Calculated properties

According to r2SCAN, tetragonal sodium tetrathiophosphate (space group P-421c, #114) has a formation energy of -1.1 eV per atom. At the r2SCAN level, Pb4 Pd3 Y4 (space group R3, #146) shows a formation energy of -0.5 eV per atom.